orthorhombic CaCu (Pnma) by r2SCAN+rVV10 → net magnetization 0.00 μ_B/atom